At the r²SCAN level, V2Pd8Si (Immm) shows an energy of formation of -0.35 eV/atom.

At the r²SCAN level, intermetallic YTaRu$_2$ (Fm$\bar{3}$m) shows a reflectance (450 nm) of 51 %, a reflectance (550 nm) of 48 %, a reflectance (633 nm) of 54 % and a reflectance (650 nm) of 56 %.

At the r2SCAN+rVV10 level, C$_8$H$_4$Cu$_2$IN$_5$ (C2/c) shows a volume of 12.3 Å³/atom.

According to r²SCAN, intermetallic Fe$_2$MnGa (P4/mmm) has a volume of 12.6 Å³/atom.

At the r²SCAN level, intermetallic YIn (Pnma) shows a resistivity times mean free path along worst axis of 34.9 ×10⁻¹⁶ Ω m².

According to r²SCAN, intermetallic TaWZn$_4$ (F$\bar{4}$3m) has a volume of 14.0 Å³/atom.

At the r²SCAN level, intermetallic SrRhAuGa$_2$ (P4/nmm) shows a wavelength (dip in reflectance) of 740 nm and a reflectance (dip in reflectance) of 59 %.

According to r²SCAN, YWB$_4$ (yttrium tungsten boride) (Pbam) has an electron density of states mass of 1.6 m_e, an effective density of conduction states at 300 K of 5.2e+19 per cm³, a distance to the next conduction band of 0.06 eV, a hole mass of 0.38 m_e, a hole density of states mass of 1.2 m_e and an effective density of valence states at 300 K of 3.3e+19 per cm³.

According to r²SCAN, Zr4PdSi (P4/mcc) has a mean Bader basin volume (Zr) of 18.7 Å³, a mean Bader basin volume (Pd) of 22.4 Å³ and a mean Bader basin volume (Si) of 21.9 Å³.

At the r2SCAN+rVV10 level, NaTl2CuTe2 (Ibam) shows an energy of formation of -0.40 eV/atom.

At the r2SCAN+rVV10 shifted to the HSE06 gap level, RbAuI2Br (C2/m) shows a calculated onset above band gap of 0.06 eV, an onset of direct absorption at 10 per μm of 1.05 eV, a direct absorption at 589 nm of 32 per μm and an efficiency of an ideal solar cell 0.5 μm thick by direct absorption of 21.7 %.

According to r²SCAN, intermetallic La$_2$CuSn$_3$ (Cm) has an energy of formation of -0.63 eV/atom.

According to r²SCAN, intermetallic Hf$_3$Pd$_2$Zn (P4mm) has a states at the Fermi level of 0.54 per eV per atom.

At the r²SCAN level, Li2Pr2Ge3 (Cmcm) shows a field gradient Vzz (Li) of -0.06 ×10²¹ V/m², a field gradient's asymmetry (Li) of 0.42, a quadrupole coupling size (Li) of 0.059 MHz and a highest NQR line (Li) of 0.031 MHz.

According to r²SCAN, intermetallic Fe$_2$CoPt$_8$ (C2/m) has a resistivity times mean free path along worst axis of 17.7 ×10⁻¹⁶ Ω m² and a spin polarisation of current of 36 %.

At the r²SCAN level, Cd$_4$ZnF$_{10}$ (cadmium zinc fluoride) (R$\bar{3}$m) shows an electron mass (in the ab plane) of 0.42 m_e and an electron mass (along c) of 0.46 m_e.